Calculated properties

## monoclinic O2Zr in P21/c, niobium substituting for zirconium adjacent to carbon substituting for oxygen, charge -2, spin 1/2, on the O site with 4 Zr at a mean 2.21 Å, about C1 symmetry, nucleus: O with 2 Zr at 2.03 to 2.12 Å and 1 Nb at 2.11 Å, 2.11 Å from the atom with the most spin
HSE06 hybrid DFT results
p-orbital spin population in the atom's PAW sphere: -0.001 electrons

## V_O + N near the interface of a-HfO2 on a-SiO2, within non-crystalline HfO2, 2.0 Å from interface no. 1
HSE06 hybrid DFT results
remark: one site in one model; a metastable level; includes a wider rearrangement of the stack; this method missed its lab check
(+3/+2) charge transition level above the a-HfO2 VBM: 1.60 eV

## p(2×2)-O on Ru(0001) at a quarter monolayer in hcp hollows, band of the antisymmetric Ru-O stretch of O bonded to Al and three Ru (one mode per cell) at the reacting site after the step AlMe3 → AlMe2* + Me*, simulation cell of 1.0 nm²
rev-vdW-DF2 results
remark: such values missed their lab check in r2SCAN+rVV10; the product may have lower forms
harmonic frequency: 319 cm⁻¹

## amorphous In-Zn oxide (In:Zn = 2:1), O atom (bonded to 2 In and 1 Zn; to 3 In and 1 Zn without the defect; 3.01 Å from the defect) at an O vacancy (charge 0; the missing O was bonded to 3 In; nearest metals In at 1.3 Å, In at 1.7 Å, In at 3.4 Å, Zn at 3.5 Å and In at 3.5 Å)
HSE06 on r2SCAN geometries results
remark: such values missed their lab check; a learned potential made the glass; the structure isn't a minimum in HSE06; it may ionize in a larger cell; includes a lasting rearrangement of the glass
¹⁷O C_Q: 2.70 MHz

## low-cristobalite SiO2(101) with 4.9 single silanol groups per square nanometre, reaction O-Sb(NMe2)2* + H2O + H2O → O-Sb(NMe2)(OH)* + HNMe2 + H2O (co-reactant's ligand exchange; following O-H* + Sb(NMe2)3 → O-Sb(NMe2)2* + HNMe2; the grafted Sb is bonded to one O of the surface), surface supercell of 1.63 nm²
transition-state theory on ωB97M-V//r2SCAN+rVV10 results
remark: r2SCAN+rVV10 missed its lab check on barriers; the products lie above the transition state
log10(k/s⁻¹) from the adsorbed state at 100 °C: 5.4
log10(k/s⁻¹) from the adsorbed state at 200 °C: 6.7
log10(k/s⁻¹) from the adsorbed state at 300 °C: 7.5
log10(k/s⁻¹) from the adsorbed state at 400 °C: 8.1

## C on O's site with added H near the interface of amorphous Al2O3 on amorphous InGaZn4O7, 1.9 Å into the amorphous InGaZn4O7 from interface 1
HSE06 hybrid DFT results
remark: one site in one model; the passivant doesn't stay bonded at the defect; this method missed its lab check
A_iso(C-13) at the site of maximum spin density, q = 0: 68.4 MHz

## the first transition state in the aqueous cleavage of the Si-O bond of SiF3-OSi(OH)3 (a cluster model of SiO2) by OH⁻, 2 further explicit waters, etchant at 1 mol/L, associative path; at this point: Si-O forms and H transfer
ωB97M-V/SMD//B3LYP-D4 results
Wiberg index of the scissile Si–O bond to the leaving group: 0.81
IAO atomic charge at the Si centre: 2.08 e
IAO-derived partial atomic charge on the O being displaced: -1.03 e
Wiberg index of the developing Si···O bond: 0.17

## cristobalite-like GeSe2 in I-42d, iodine substituting for selenium
DD-RSH-CAM results
remark: this method missed its lab check
highest stable charge state: 1 e

## substrate-free Hf0.5Zr0.5O2 film with a thickness of 6 cation layers, cut parallel to the (001) plane of the polar Pca21 crystal, polar axis c, Hf and Zr in alternate planes, 1×2 cell, with 2 × (OH⁻ added on the positive face and H⁺ added on the negative face), doped with 1 Ta for Hf and 1 N for O per 53 Å² cell, dopants in the outermost cation layer at the polarization's negative face
LDA on r2SCAN+rVV10 geometries results
remark: not checked against measurements; sensitive to the arrangement of H
vacuum-level offset of the doped film minus that of the undoped film (positively polarized surface relative to negatively polarized surface): -1.02 eV

## gaseous SiF(OMe)3, name: fluorotrimethoxysilane
binary-encounter-Bethe (BEB) theory on G0W0 levels//ωB97X-D3(BJ) results
remark: not checked against measurements
electron impact energy at maximum σ_ion: 88 eV

## H/RuAl(110) (Al–Ru-terminated surface), hydrogen coverage of 1.3 nm⁻², most stable position
RPBE on rescaled rev-vdW-DF2 geometries results
remark: the same calculation in rev-vdW-DF2 missed its lab check on pure metals
adsorption energy of H relative to ½ H2(g) (negative = exothermic): -0.55 eV

## cubic AsB, antimony substituting for boron, spin-polarized, total moment 1 μB at charge state +1 and 0 μB at charge state 0
r2SCAN meta-GGA results
remark: such values missed their lab check
free-to-bound emission linewidth at 0 K (electron capture in charge state +1): 0.03 eV
free-to-bound emission linewidth at 0 K (hole capture in charge state 0): 0.12 eV

## reactant complex of the gas-phase ligand exchange MoO2(acac)2 + Zn(C2H5)2 → MoO2(C2H5)(acac) + Zn(C2H5)(acac), singlet; acac: acetylacetonate
ωB97X-D3(BJ) results
Mo-O internuclear distance for the bond broken in going from reactants to products: 1.99 Å
Mo-O Mayer bond order (bond broken by the reaction): 0.94
Zn-C internuclear distance for the bond broken in going from reactants to products: 1.97 Å
Zn-C Mayer bond order (bond broken by the reaction): 0.97
molybdenum–carbon distance for the bond that the reaction forms: 4.19 Å
Mo-C Mayer bond order (bond formed by the reaction): 0.00

## hydroxylated anatase TiO2(001), with 4.7 terminal OH per nm², surface Ti atom (bonded to 4 O, and to O of the adsorbate; 1.6 Å below the adsorbate-free surface's top heavy atom) beside intact adsorbed butanal, coverage 0.78 per nm²
r2SCAN ΔSCF on r2SCAN+rVV10 geometries results
remark: the real surface's full reconstruction is left out; at best metastable, as a reacted form is lower; a bond of the surface opens; less sure for a transition metal in a compound
Ti 2p3/2 BE shift from the substrate signal: -0.35 eV
initial-state Ti 2p3/2 chemical shift referenced to the substrate signal: -0.61 eV
ΔBE_final(Ti 2p3/2) vs. substrate peak: 0.26 eV

## substitutional Sn at the Σ9 (221)[1-10] symmetric tilt grain boundary of fcc Au, GB coverage of one Sn atom per 0.51 nm², uniaxial strain along the GB normal at 0 K with no lateral strain, 76-site bicrystal supercell, shortest dimension 5.8 Å, 13 Å between GBs, zero strain at the solute-free bicrystal length, positive in tension
DFT (PBEsol) results
normal stress at 0% strain: -1.1 GPa
normal stress at 3% strain: 4.0 GPa
normal stress at 6% strain: 7.5 GPa
normal stress at 9% strain: 9.5 GPa
normal stress at 12% strain: 10.2 GPa
normal stress at 12.75% strain: 7.8 GPa

## antipolar o-Hf0.5Zr0.5O2 (001) film (Pbca, freestanding, 6 cation layers thick), indexed on a 10.0 × 5.2 × 5.1 Å cell, Hf and Zr in alternate planes, bare, doped with 1 Si for Hf per 53 Å² cell, dopants in the outermost cation layer
PBEsol on r2SCAN+rVV10 geometries results
remark: the same calculation in r2SCAN+rVV10 missed its lab check
segregation energy relative to the film center (negative = favorable): -2.262 eV per Si

## single Hf adatom at an A step (with a square microfacet) of Ag(111)
DFT (PBEsol) results
remark: the same calculation in r2SCAN+rVV10 missed its lab check on metal adatoms; the adatom is metastable, as it's lower once it enters or rearranges the surface
E_ads at the step foot (vs. free atom, negative = bound): -4.969 eV

## gas-phase Al(N(CH3)2)3 + NH2 -> Al(CH3NCH2)(N(CH3)2)2 + NH3
ωB97X-D3(BJ) results
entropy of reaction at 298 K and 1 bar: 20.3 J/(mol K)
ΔZPE of reaction: 3.4 kJ/mol

## the reaction Sc(acac)3* → Sc(CH3C(O)CHC(CH2)O)(acac)2* + H* on Al/Sc-terminated Al3Sc(111) precovered with 6.9 H per nm², 2.03 nm² cell, acac: acetylacetonate
RPBE//rev-vdW-DF2 results
remark: the search may have missed a lower arrangement of the layer; the reactant is unbound in this method, so this means little
intrinsic activation energy of the surface step, from the adsorbed reactant: 1.49 eV

## Pt thermal ALD on Pt(111) with PtF6 as the precursor and CH3OH as the co-reactant, doses: 10 Pa for 2 s then 100 Pa for 10 s, with 5 s purges
a mean-field microkinetic model on optB88-vdW//rev-vdW-DF2 (worse than guessing on published processes) results
remark: this model missed its lab check; depends on steps whose barriers are unknown; etching, with solid C favoured; that may be false, as this functional puts deposition too far uphill; not yet steady
net Pt loading per cycle at T = 400 °C: -1.6 atoms/nm²

## cubic Mo in Im-3m, solute element Pb at the (110)-oriented free surface, unreconstructed vicinal (5 4 -1) surface, steps along [1-11], terrace width 11.5 Å, one Pb atom per 8.1 Å of step length
DFT (PBEsol) results
remark: the same calculation in r2SCAN+rVV10 missed its lab check
step binding energy (most stable step site vs. most stable terrace site, positive if the step is favored): 0.29 eV
change in step energy per unit length on moving Pb from the terrace to the step: -36 meV/Å
log10 enrichment factor of the preferred step site over the preferred terrace site from dilute-limit Boltzmann statistics at 25 °C: 4.9
log10 enrichment factor of the preferred step site over the preferred terrace site from dilute-limit Boltzmann statistics at 200 °C: 3.1
log10 enrichment factor of the preferred step site over the preferred terrace site from dilute-limit Boltzmann statistics at 400 °C: 2.2

## monoclinic HfO2 in P21/c, vacancy on the oxygen sublattice adjacent to nitrogen substituting for oxygen, first O site 4-coordinate by Hf, mean 2.20 Å, second O site 3-coordinate by Hf, mean 2.08 Å, spin-only moments 1 μB (charge +2) and 0 μB (charge +1), charge +2 in a higher-lying local minimum
DD-r2SCAN results
remark: one charge is never the lowest (negative U)
ΔQ (+2/+1): 3.70 amu^½ Å
maximum displacement of any atom between the q = +2 and q = +1 geometries: 0.15 Å

## clean (100) surface of silicon with buckled dimers in a p(2×2) arrangement, one impact of a neutral 25 eV Xe atom, normally incident on a substrate at 0 K, aimed 0.1 Å off the outermost silicon atom, along a line 0.10 Å from top-layer silicon and 1.82 Å from silicon 1.4 Å beneath the top
PBEsol molecular dynamics results
remark: not checked against measurements; one trajectory, not a mean
kinetic energy of the reflected xenon atom: 1.46 eV
retained energy fraction of reflected Xe: 5.9 %

## β-ZrF4(100) with one additional formula unit of ZrF4, reaction Zr* + F* + SiI4(g) → ZrI* + SiFI3(g) at the added Zr atom (originally bonded to 6 F), cell area 1.54 nm²
rev-vdW-DF2//r2SCAN+rVV10 results
remark: not checked against measurements
reaction energy of the ligand's uptake: -0.13 eV